Within PBEsol, an ultrathin sheet of 1T-titanium diselenide [P-3m1] (5 layers) is found to have a D(E) averaged from about 0.2 eV below to about 0.2 eV above EF of 0.324 states/eV per atom. The (1 1 0) facet of CoNi4Al5 [P4/m] (9.1 Å film) was studied in PBE, where its E_vac − EF equals 4.3 eV.